Calculated properties

With DFT (PBEsol), we obtain for CdZn2HgTe4 (space group I-4, #82) a theoretical VBM–CBM gap of 0.49 eV.
Calculations on Sn9Si2C (space group P3m1, #156) with MACE-MPA-0 (machine-learned potential) yield an elastic stiffness coefficient c44 of 15.14 GPa, a Poisson's ratio (Voigt–Reuss–Hill average) of 0.344, a H_V (empirical estimate) of 2.425 GPa, a v_L (polycrystal) of 3.552 km s⁻¹, a polycrystalline transverse sound velocity of 1.734 km s⁻¹ and an elastic Debye temperature θ_D of 187.8 K.
With r2SCAN+D3(BJ), we obtain for Ti6P3Se4S2 (space group C2/m) a volumetric mass density of 4.555 g/cm^3, a mean nearest-neighbor separation of 2.462 Å, a cell parameter a of 6.028 Å, a cell parameter along the b axis of 10.44 Å, a c-axis length of 9.021 Å and a lattice angle β of the conventional cell of 102.6 °.
With GAM, we obtain for CdAl7 (space group Fm-3m) (remark: doubtful) a mean density of states in a window of roughly ±0.2 eV centred on E_F of 0.329 states/eV per atom.